{"formula": "substitutional Cu (for Al) at the NiAl(110)‖BLG coincidence interface", "case": "solute coverage of one atom per 1.04 nm², surface unit cells matched 9:20, relative rotation 30°, 0.8% and -1.2% strain on graphene", "xc": "rev-vdW-DF2", "remark": "not checked against measurements; an idealized interface, with no sites tried inside the graphene", "segregation energy from a substitutional site in bulk NiAl (negative if bound) (most stable site) [eV]": 0.16}
{"formula": "Ti substituting for Ni at the coincidence interface of NiAl(110) with Ta-terminated WC-type TaN(0001)", "case": "substituting on the most compressed Ni site, one solute atom per 1.51 nm², matched at 13:20 surface cells, rotated by 16.1°, TaN strained by 1.5% and -0.6%", "xc": "r2SCAN", "remark": "not checked against measurements; an idealized interface, with no sites tried inside the TaN", "segregation energy from a substitutional site in bulk NiAl (negative if bound) [eV]": 0.20}
{"formula": "Ru_Ni substitutional defect at the Σ7 (321)[-111] symmetric tilt GB in NiAl (CsCl type)", "case": "area per solute atom of 0.92 nm²", "xc": "r2SCAN", "remark": "not checked against measurements", "segregation energy from a substitutional site in bulk NiAl (negative if bound) (most stable site) [eV]": -0.16}
{"formula": "Mn substituting for Ni at the coincidence interface of NiAl(110) with bcc Ta(110)", "case": "solute coverage 1 atom per 0.70 nm², 2:3 coincidence cell, 0° rotation, Ta strained 0.1% and 0.1%", "xc": "RPBE", "remark": "not checked against measurements; an idealized interface, with no sites tried inside the Ta", "segregation energy from a substitutional site in bulk NiAl (negative if bound) (most stable site) [eV]": -0.44}